DFT results

According to GGA-PBE, the (100) surface of CaAgNiP2 (I-4m2) (6.1 Å film) (remark: doubtful: it includes the strain energy of another functional's geometry) has a surface formation energy of 0.94 J/m². According to PET-OMAD-S+D3(BJ) (machine-learned potential), a (1 0 0)-oriented Ru2GeSi surface (P2_1) (9.5 Å thick film) has a surface formation energy of 2.85 J/m².